Computed values

| Formula | Symmetry | System | Theory | Remark | Result |
|---|---|---|---|---|---|
| monoclinic HfO2 | - | complex formed by a Ca dopant on a Hf site and a missing O atom, oxygen site having 3 hafnium neighbours, mean distance 2.08 Å, excess of spin-up over spin-down worth 1 μB at charge -1 and 0 μB at charge -2, charge -2 relaxed to a metastable form | HSE06 hybrid DFT | the host also self-traps holes; such values missed their lab check | full width at half maximum of the emission band at 0 K for hole capture at charge -2 0.49 eV |
| RuTi | Pm-3m | Ni diffusing by the vacancy mechanism, substituting for Ru, as a complex with a vacant Ru site | RPBE on r2SCAN geometries | not checked against measurements | impurity–vacancy binding energy (positive if attractive) 0.09 eV |
| H interstitial defect in the vicinity of the orthorhombic Hf0.5Zr0.5O2(100)/a-SiO2 interface | - | 2.3 Å deep on the o-Hf0.5Zr0.5O2 side of interface 1, +1 charge state bonded to 1 O, -1 charge state bonded to 1 Si | r2SCAN meta-GGA | one site in one model; the H stays a proton, with its electrons on the stack's own atoms; its depth differs with its charge; the same calculation in HSE06 missed its lab check | defect effective U parameter centered on charge state 0 -3.65 eV |
| coherent Si0.5Ge0.5/Si(001) heterostructure with Si0.5Ge0.5 strained to the substrate | - | Si atom (bonded to 2 Si at 2.35 to 2.61 Å and 2 Ge at 2.40 to 2.48 Å; 2.0 Å from the defect's centre; 4.6 Å into the Si0.5Ge0.5 from the interface) at a Si vacancy (charge -2; 3.5 Å into the Si0.5Ge0.5 from the interface) in a stack | HSE06 ΔSCF | atoms' shifts narrowly missed their lab check; one small model of the interface; the frozen core made Si's shifts 12% too large in test molecules | ΔBE (Si 2p, same atom, with defect minus without) -0.70 eV |